Cr2GaC MAX phase (P63/mmc), (11-20) surface, 4.3 Å film / PBEsol (remark: doubtful) / specific surface energy 2.8 J m-2
magnesium plumbide (Mg2Pb) (P-3m1, no. 164), (10-10) slab, 5.9 Å film / PET-MAD-S 1.6 (machine-learned potential) / specific surface energy 0.5 J m-2
Cd3ZnS2Se2 (R3m), (11-20) surface, 6.2 Å film / PBEsol / specific surface energy 0.4 J m-2
marcasite-type ruthenium ditelluride, (100) slab, 10.7 Å film / rev-vdW-DF2 (remark: doubtful: it includes the strain energy of another functional's geometry) / specific surface energy 1.6 J m-2
Pt2Si (I4/mmm), (100) surface, 7.9 Å film / MACE-MPA-0 (machine-learned potential) (remark: doubtful) / specific surface energy 1.4 J m-2
zinc silicate (Zn2SiO4) (Pbam, no. 55), (010) slab, 14.0 Å film / r²SCAN+D3(BJ) / specific surface energy 1.4 J m-2
Nb2AsP (Imm2), (010) surface, 5.1 Å film / PBE (remark: doubtful: it includes the strain energy of another functional's geometry) / specific surface energy 2.5 J m-2
monoclinic cobalt monogermanide (C2/m, no. 12), (100) slab, 11.6 Å film / LDA (remark: doubtful: it includes the strain energy of another functional's geometry) / specific surface energy 2.1 J m-2
KZnBi (P4/nmm, no. 129), (100) slab, 9.4 Å film / MACE-MPA-0 (machine-learned potential) / specific surface energy 0.3 J m-2
silica (SiO2) (C2221, no. 20), (110) slab, 13.1 Å film / LDA (remark: doubtful: it includes the strain energy of another functional's geometry) / specific surface energy 1.8 J m-2 [measured: SiO2 (phase not stated): mean surface energy 0.307 J/m² (silica)]
CaHF (F-43m), (110) surface, 5.7 Å film / PET-MAD-S 1.6 (machine-learned potential) / specific surface energy 0.7 J m-2
NbMo (Cmmm, no. 65), (010) slab, 13.6 Å film / PET-OMat-S (machine-learned potential) / specific surface energy 2.4 J m-2
HfNiGeSi (Pmn21, no. 31), (100) slab, 7.8 Å film / PET-OMat-S (machine-learned potential) / specific surface energy 1.3 J m-2
InGa2Al2Sb5 (Imm2, no. 44), (100) slab, 8.9 Å film / PBE / specific surface energy 0.5 J m-2
CdZnS2 (P3m1), (11-20) surface, 3.9 Å film / revPBE (remark: doubtful: it includes the strain energy of another functional's geometry) / specific surface energy 0.2 J m-2
PbBi (P4/mmm, no. 123), (110) slab, 7.5 Å film / PBE / specific surface energy 0.3 J m-2
Fe2Ni (I4/mmm), (110) surface, 5.3 Å film / PET-OMat-S (machine-learned potential) / specific surface energy 2.5 J m-2
Mg2Cd2Se3Te (P3m1, no. 156), (11-20) slab, 4.4 Å film / PET-MAD-S 1.6 (machine-learned potential) / specific surface energy 0.3 J m-2
B20 manganese monogermanide, (001) slab, 7.1 Å film / PBEsol (remark: doubtful: it includes the strain energy of another functional's geometry) / specific surface energy 1.7 J m-2
germanium telluride (GeTe) (P63/mmc, no. 194), (10-10) slab, 18.4 Å film / PBEsol / specific surface energy 0.3 J m-2
Mg3SeTe2 (P63mc), (10-10) surface, 11.7 Å film / PBE / specific surface energy 0.3 J m-2
clinopyroxene MgGeO3 (C2/c), (001) surface, 7.6 Å film / PBE (remark: doubtful: it includes the strain energy of another functional's geometry) / specific surface energy 1.3 J m-2
SnGeSiN4 (P21/m, no. 11), (010) slab, 7.8 Å film / r²SCAN+D3(BJ) / specific surface energy 2.2 J m-2
GaAl2As3 (I-4m2), (100) surface, 6.0 Å film / PBEsol / specific surface energy 0.8 J m-2